Calculated properties

Task: estimate the r2SCAN ΔSCF on r2SCAN+rVV10 geometries result for a surface Zr atom (bonded to 6 O, and to N of the adsorbate; 1.5 Å below the adsorbate-free surface's top heavy atom; one of 2 alike) beside the adsorbed product of the step O-H* + ZrCp(NMe2)3 → O-Zr(C5H5)(NMe2)2* + HNMe2 on hydroxylated monoclinic ZrO2(-111), with 4.5 bridging OH per nm² (coverage 0.75 per nm²) (remark: its lab check passed, but had no case like this; the product may have lower forms; less sure for a transition metal in a compound).
Answer: Zr 3d5/2 relative binding energy (substrate line set to zero) -0.06 eV, Zr 3d5/2 XPS shift due to initial-state effects, measured from the substrate's own peak -0.03 eV and Zr 3d5/2 XPS shift due to final-state effects, measured from the substrate's own peak -0.03 eV